Simulation summary

CsNO₃ in P3₁ / r2SCAN / conduction-band effective mass parallel to the ab plane: 19 mₑ / effective mass of electrons along the crystallographic c axis: 5.1 mₑ
Cr9(PO4)8 in P-1 / HSE06 / calculated direct band gap: 0.07 eV
Mg3Ta2O8 in C2/c / r²SCAN shifted to the HSE06 gap / refractive index n for 589 nm light polarised nearly normal to the b–c plane: 1.87 / principal refractive index at 589 nm (axis inclined 7° to c): 1.90 / refractive index nb at 589 nm: 1.90
SbAs₃Te₆ in P2₁/m / r²SCAN+rVV10 / mh at 3° to [100]: 0.28 mₑ / mh* (∥ b): 0.45 mₑ / hole effective mass at 3 degrees from the direction perpendicular to the ab plane: 1.7 mₑ
AgBr₂ in C2/m / r²SCAN+rVV10 / reflectivity at 450 nm: 29 % / reflectivity at 550 nm: 40 % / reflectivity at 633 nm: 43 % / reflectivity at 650 nm: 43 %
IrPbAg₂Cl₈ in P2/m / r²SCAN+rVV10 / magnitude of the Ir spin magnetic moment with spin-orbit coupling: 0.08 μ_B / net spin moment μS from a spin-orbit calculation: 0.33 μB per formula unit
Pd₃Te₂ in Cmcm / r2SCAN / Pd 4d partial density of states at the Fermi level per eV per Pd atom: 0.39 / Te 5s partial density of states at the Fermi level per eV per Te atom: 0.045 / Te 5p partial density of states at the Fermi level per eV per Te atom: 0.61
Sn₄Ni₈CaSr in I422, 119Sn Mössbauer spectrum / r2SCAN / tin isomer shift referenced to SnO₂ or CaSnO₃: 1.48 mm/s / ΔEQ(Sn): -0.97 mm/s / principal EFG component Vzz at the Sn site: 11.0 ×10²¹ V/m² / electric field gradient asymmetry η at the tin nucleus: 0.62
Nb6RuIr in Pm-3 / r2SCAN / elastic constant C11: 430 GPa / elastic constant C12: 126 GPa / elastic constant C44: 76.5 GPa
IrMgLi₂ in P4̄3m / r2SCAN / Ir 5d partial density of states at the Fermi level per eV per Ir atom: 0.52
TaUK₂O₆ in Fm3̄m / r²SCAN+U / magnitude of the U spin magnetic moment with spin-orbit coupling: 0.84 μ_B
Hf4ZnC2As in P-6m2 / r2SCAN / free-carrier plasma energy without interband screening: 4.17 eV / smallest eigenvalue of the unscreened plasma frequency tensor: 1.90 eV / lowest-energy plasmon: 19.27 eV / solar absorptance αs (opaque): 48 % / luminous transmittance T_lum for a 10 nm thin film: 39 % / spectral width of the indefinite-permittivity range: 0.00 eV
Au₃Y₁₀As₈O₁₀ in I4 / r2SCAN / Y 4d PDOS per atom integrated over occupied states: 1.3 / occupied Y 4d band center relative to the Fermi level: -5.00 eV / Au 5d PDOS per atom integrated over occupied states: 9.5 / occupied Au 5d band center relative to the Fermi level: -5.75 eV / As 4s PDOS per atom integrated over occupied states: 1.7 / occupied As 4s band center relative to the Fermi level: -11.29 eV
CsMgCl₃·6H₂O in C2/c / r²SCAN+SOC / valence-band spin splitting: 0.00 meV / valence-band spin-splitting coefficient α: 0.00 eV Å / conduction-electron spin splitting: 0.00 meV / linear spin-splitting coefficient of the conduction band: 0.00 eV Å
Co₂FeMn in Imm2 / r2SCAN / formation energy per atom: -0.14 eV atom⁻¹
SrB₂O(OH)₆·2H₂O in P1̄ / r²SCAN+rVV10 / formation energy per atom: -1.69 eV atom⁻¹
MnY₂N₃ in Immm / r2SCAN / principal EFG component Vzz at the Y site: -1.47 ×10²¹ V/m² / electric field gradient asymmetry η at the yttrium nucleus: 0.14 / principal EFG component Vzz at the Mn site: 14.8 ×10²¹ V/m² / electric field gradient asymmetry η at the manganese nucleus: 0.39 / Mn quadrupolar coupling constant CQ (absolute value): 118 MHz / highest-frequency Mn NQR line: 34.4 MHz
La₃N₂Se in P3̄m1 / r2SCAN / density of electronic states at εF: 0.23 per eV per atom
CaScAl in P63/mmc / r2SCAN / L*: 80 / CIE a*: -4 / b*: 15 / chroma (C*ab): 15
EuRhF6 in P-1 / r2SCAN / DOS effective mass md* of the conduction band: 13 mₑ / CB effective density of states at 300 K: 1.1e+21 cm^-3 / gap to the next-higher conduction band in the same spin channel: 2.31 eV / energy offset to the CBM of the other spin channel: 2.39 eV / hole effective mass mh*: 5.1 mₑ / valence band DOS mass: 5.2 mₑ
Sn₃CeNa₂Se₆ in C2/m / r²SCAN+rVV10 / principal EFG component Vzz at the Na site: -0.178 ×10²¹ V/m² / electric field gradient asymmetry η at the sodium nucleus: 0.12 / Na quadrupolar coupling constant CQ (absolute value): 0.448 MHz / highest-frequency Na NQR line: 0.225 MHz
Ca2MoO5 in C2 / r2SCAN / hole effective mass at 7° from the c axis: 1.2 mₑ / mh* (7° from a*): 5.3 mₑ / mh* (∥ b): 18 mₑ
UAs in R3̄m / r2SCAN / net magnetic moment μ: 1.41 μB per atom
IrK₂Cs₃O₆ in C2/m / r2SCAN / Ir 5d partial density of states at the Fermi level per eV per Ir atom: 1.99 / O 2p partial density of states at the Fermi level per eV per O atom: 0.61